Computed values

When NiPt2Zn (space group Pmmm, #47) (ISPIN = 1) is calculated with LDA (VWN), the DOS within ~0.4 eV of EF is 1.321 states/eV per atom.